{"compound": "TiSiO4", "space_group": "Pmc21", "system": "(010) surface, 15.3 Å film", "method": "GGA-PBEsol", "calculated energy band gap [eV]": 3.12}